- freestanding (100)-oriented Hf0.5Zr0.5O2 thin film 6 cation layers thick, cut from the ferroelectric orthorhombic Pca2_1 phase, polar axis c, Hf and Zr in alternate planes, 1×2 cell, bare, doped with 1 Sr for Hf and 1 O vacancy per 51 Å² cell, dopants in the outermost cation layer at the face with the lower vacuum level before doping: r²SCAN+rVV10 (remark: not checked against measurements) average ECN of Sr 4.9, avg. bond length (Sr) 2.517 Å, average Bader charge of Sr 1.65 e, minimum distance r_min from Sr to the O vacancy site 2.29 Å, avg. bond-vector change (far from dopants) 0.02 Å